DFT results

According to r2SCAN meta-GGA, KMn2S2 (I4/mmm) (remark: doubtful) has a density of states within about 0.2 eV of the Fermi energy of 0.536 states/eV per atom, a spin polarization near the Fermi level of -45.67 % and a maximum local spin moment of 2.314 μB.